First-principles data

| Compound | Case | Method | Remark | Polarization estimated from nominal ionic charges [μC/cm²] |
|---|---|---|---|---|
| KNbO3 in its perovskite form | space group R3m, zero stress, pseudocubic axes with a ≤ b ≤ c | r2SCAN+rVV10 | not checked against measurements; the cell is polar, so this may be a frozen ferroelectric's response; one mode may be slightly unstable | 25.5 |
| BaTiO3 in its perovskite form | film orientation: (001), biaxial strain: 0%, SG: R3m, axes: pseudocubic, a ≤ b | LDA | not checked against measurements; the cell is polar, so this may be a frozen ferroelectric's response | 17.6 |
| rutile-structured TiO2 with Ga-for-Ti and Cl-for-O substitutions (2 and 2, respectively, per 8-f.u. supercell) | space group Cm, lowest-energy configuration sampled, fully relaxed at zero pressure, a ≤ b in the parent rutile frame | PBEsol | not checked against measurements; the cell is polar, so this may be a frozen ferroelectric's response; undoped rutile TiO2 comes out much too soft; includes local shifts around the defects | 23.0 |
| Zr-substituted perovskite CaTiO3 (3 Zr on Ti sites per 8 formula units) | one special quasirandom structure, stress-free, space group P1, pseudo-cubic axes ordered a ≤ b ≤ c | LDA | not checked against measurements; the cell is polar, so this may be a frozen ferroelectric's response; includes local shifts around the defects | 5.0 |